DFT results

crystal	system	theory	remark	segregation energy from a substitutional site in bulk Mo (negative if bound) (most stable site) [eV]
Nb solute at the Σ11 (113)/[1-10] symmetrical tilt grain boundary of bcc Mo	Γ = 1/0.99 atoms/nm²	DFT-PBEsol	the same calculation in r2SCAN missed its lab check	-0.52